First-principles data

- SnGeO4 (space group Pmmm), (100) surface, 7.6 Å film: LDA ionization potential 6.6 eV
- InTeS (space group P21/c), (010) surface, 10.4 Å film: HSE12 ionization potential 6.0 eV
- Mg2Cd3STe4(100) slab (space group Imm2, No. 44), 9.0 Å thick: PBEsol ionization potential 5.7 eV
- RbGaSbH(11-20) slab (space group P3m1, No. 156), 4.4 Å thick: r2SCAN+D4 ionization potential 4.0 eV
- NaCuF3 (space group Pnma), (100) surface, 11.1 Å film: HSE06 ionization potential 8.4 eV
- LiSbS(100) slab (space group P2_1/m, No. 11), 8.8 Å thick: PBEsol ionization potential 4.7 eV
- Cs2PbCl2At2(100) slab (space group I4/mmm, No. 139), 8.5 Å thick: r2SCAN ionization potential 5.2 eV
- Cu4ZrS4(001) slab (space group I-42m, No. 121), 21.4 Å thick: HSE06 ionization potential 6.6 eV
- In2Al2AsSb3(010) slab (space group P1, No. 1), 4.4 Å thick: HSE06 ionization potential 5.4 eV
- ZnBi2O6(11-20) slab (space group P-31m, No. 162), 8.2 Å thick: vdW-DF2 ionization potential 8.2 eV
- KLiS(11-20) slab (space group P6_3/mmc, No. 194), 4.2 Å thick: HSE06 ionization potential 4.2 eV
- ZrSn3Se8 (space group P2/m, No. 10), sheet, number of layers: 1: SOGGA ionization potential 5.8 eV
- BiNbO4(010) slab (space group C2/c, No. 15), 5.6 Å thick: r2SCAN ionization potential 7.8 eV
- In3Ga2P2Sb3(11-20) slab (space group R3m, No. 160), 8.6 Å thick: HSE06 ionization potential 5.1 eV
- InBr2(001) slab (space group Pnna, No. 52), 15.5 Å thick: MS1 ionization potential 6.8 eV
- Cs2MnBr6, (111) film, about 12 Å thick (on the ordered crystal's own axes): N12-SX ionization potential 6.5 eV
- HgBr2 (space group P-3m1, No. 164), sheet, 3L: HSE06+D3 ionization potential 7.7 eV
- SnNb2O6 (space group C2/c), (001) surface, 5.6 Å film: r2SCAN+D3(BJ) (remark: doubtful: the cells may differ in a second way, such as a distortion that only some of them made, so their differences needn't come from the stated change) ionization potential 7.2 eV
- AuInTe2 (space group I-42m), (001) surface, 13.8 Å film: optPBE-vdW ionization potential 5.7 eV
- LiGeBiTe3(11-20) slab (space group P3m1, No. 156), 6.4 Å thick: PBEsol ionization potential 4.7 eV
- CsKCd2P2(11-20) slab (space group P-3m1, No. 164), 4.4 Å thick: PBEsol+D3(BJ) ionization potential 2.2 eV
- Gd2Te3(100) slab (space group Pnma, No. 62), 11.9 Å thick: HSE06 ionization potential 6.2 eV
- SnGeSeTe (space group R3m), (11-20) surface, 6.3 Å film: r2SCAN ionization potential 4.9 eV
- Ga2PSb (space group P3m1), (11-20) surface, 4.1 Å film: r2SCAN ionization potential 5.6 eV